Computed values

crystal; system; method; remark; work function [eV]
GeBi2S4; sheet; DFT-PBEsol; doubtful; 5.98
HfSTe; sheet; DFT (r2SCAN); -; 5.02
NdLaSe6; free-standing 2D crystal; hybrid DFT (HSE06); doubtful: this k-mesh is coarse for a metal; 5.46
TaWS2Se2; free-standing 2D crystal, uniaxially strained in-plane by -1.6%, normal to a shortest lattice vector; DFT-PBE; doubtful; 5.50
SnSiSSe3; free-standing 2D crystal, +1.2% in-plane biaxial strain; DFT-PBEsol; doubtful; 5.62
Mo2V2Se3Te5; free-standing 2D crystal; DFT (r2SCAN); doubtful; 4.85
HfMoTe4; free-standing 2D crystal; DFT-PBE; -; 5.09
MoS2; sheet; r2SCAN+rVV10; -; 5.93
WReSe3Te; sheet; DFT (LDA); doubtful; 4.63
WTe2; sheet, -0.75% biaxial strain in its plane; DFT (r2SCAN); -; 4.58
ZrSnSe4; free-standing 2D crystal; DFT (r2SCAN); doubtful; 6.18
ordered W0.5Mo0.5O3; free-standing 2D crystal, -0.75% in-plane biaxial strain; RPBE; doubtful; 7.65
ZrSeTe; free-standing 2D crystal, -1.5% in-plane biaxial strain; DFT-PBE; doubtful; 4.88
HfTiSe2Te2; free-standing 2D crystal; hybrid DFT (HSE06); doubtful: this k-mesh is coarse for a metal; 4.80
TiPO3; free-standing 2D crystal; DFT (LDA); -; 5.15
Hf4SeS3Te4; free-standing 2D crystal, -2% in-plane biaxial strain; DFT-PBEsol; doubtful; 4.86